DFT results

At the LAK on r2SCAN geometries level, an O atom (bonded to 2 Ga and 1 Zn; 3.87 Å from the defect) at interstitial H (charge +1; as a hydroxyl; nearest metals Zn at 2.4 Å, In at 2.7 Å, In at 2.9 Å, Zn at 2.9 Å and In at 2.9 Å) in glassy InGaZnO4 (remark: such values missed their lab check; a learned potential made the glass; includes a lasting rearrangement of the glass) shows a quadrupole coupling C_Q of ¹⁷O of 3.94 MHz.